Hg2Ag3 (space group P-3m1) by the learned potential PET-MAD, at its own relaxed structure and not DFT's => mean atomic volume of the MLFF-optimized structure 19.87 Å³/atom, MLIP formation energy (MLIP-relaxed structures) 0.066 eV per atom, formation energy with respect to competing phases, with relaxations and energies from the same ML interatomic potential 66 meV/atom